Crystal & Space group & Method & Formation energy [eV atom⁻¹] \\
\hline
MgBe5NiO8 & Immm & r2SCAN & -2.16 \\
Pd5Sn2 & Ibam & PET-OMAD-S (machine-learned potential) & -0.52 \\
CaZnO2 & P3121 & HSE06 & -2.18 \\
Ta2WVS8 & Pmm2 & r2SCAN+D3(BJ) & -1.17 \\